Task: estimate the r2SCAN meta-GGA result for Ge₃HfNb₂O₉ (P4mm) (remark: doubtful: it includes the strain energy of another functional's geometry).
Answer: formation energy -2.07 eV per atom